Simulation summary

Compound; Symmetry; Functional; Remark; ΔEf [eV atom⁻¹]
V₂Ru; #63; r²SCAN; -; -0.37
Rb₅CuSb₂; #166; TPSS; doubtful: it includes the strain energy of another functional's geometry; -0.33